Crystal & Theory & W$_{sep}$ [J/m²] & Minimum atom–atom distance between film and substrate [Å] & Potential step due to the interface dipole [eV] \\
\hline
hexagonal MoS$_{2}$ (0001)/rhombohedral Sr$_{2}$NI (0001) stack & r²SCAN+rVV10 & 0.18 & 3.72 & 0.15 \\